Simulation summary

According to r²SCAN, Ca2Ga3Si3O12F (space group #11) has an energy of the next band above the CBM at the same k-point, relative to the CBM of 1.62 eV, a minimum energy spacing between the highest and second-highest valence bands near the band edge of 0.00 eV, an effective hole mass mh* along the direction of smallest mass of 2.34 m_0, an effective hole mass mh* along the direction of largest mass of 34.81 m_0, a magnitude of the exchange splitting of the valence band edge of 0.00 eV and a vertical energy spacing from the valence band edge to the next band below of 0.21 eV. According to r²SCAN, the (20-21) facet of Ti6Si2B (space group #189) has a surface formation energy of 2.43 J/m2. At the r²SCAN+rVV10 with the gap of HSE06, with independent particles level, CoSiSe (space group P21/c) shows an Im(ñ) of the film at 365 nm of 2.27 and a 365 nm refractive index (RI) of the film of 4.45. At the a thermal average over PBEsol's bands (fitted to HSE06's, with spin-orbit coupling) level, aluminium monotelluride (AlTe) (space group #166) (carriers: electrons) shows an n-type conductivity effective mass from HSE06 bands of 0.425 m_0. According to r²SCAN+rVV10, RuSiSe (space group #14) has a volumetric mass density of 7.06 g/cm³ and a cohesive energy (E_coh) of 5.17 eV per atom. According to r²SCAN, TaS3 (space group P21/m) has a lowest principal plasma energy of 1.36 eV, a ratio of the second-largest to the largest principal plasma energy of 0.41, a flat-surface solar absorptance of 55 %, a visible light transmittance of a film 10 nm thick of 59 %, a plasmonic figure of merit −ε′/ε″ at 633 nm of 0.00 and a reflectance (633 nm) of 44 %. According to r²SCAN+rVV10, the (001) facet of Sn4TeSe3 (space group #6) has a surface formation energy of 0.26 J/m2. At the MPB, on r²SCAN with the gap of HSE06 level, NbNS (space group #166) shows a minimum center-to-center spacing of two waveguides at a wavelength of 1550 nm of 904 nm. According to phonons alone in r²SCAN, at 300 K, Ca3YMg2C6P4 (space group P3m1) (spin-orbit: if heavy) has a ρph(300 K) from r2SCAN with any SOC correction of 16.12 μΩ·cm and an electronic mean free path ℓ at room temperature from r²SCAN, with any spin–orbit coupling correction included of 32.7 nm. As measured, LiVO2 (R-3m) has a density of 4.4 g/cm³. According to r²SCAN+U, LiVO2 (space group Cmc21) has a volumetric mass density of 4.07 g/cm³ and an energy above the convex hull of competing phases of 38 meV atom⁻¹. At the r²SCAN+U level, GdTiMoO6 (space group P212121) (remark: the magnetic order is undecided) shows a total magnetic moment per atom of 0.00 μB/atom. At the r²SCAN's bands fitted to HSE06's (with spin-orbit coupling) level, BiThNSe2 (space group P4/nmm) (temperature: 600, bands: hse06, carriers: holes, doping: 19) shows an energy gap Eg of the band structure used, at the HSE06+SOC level of 0.31 eV.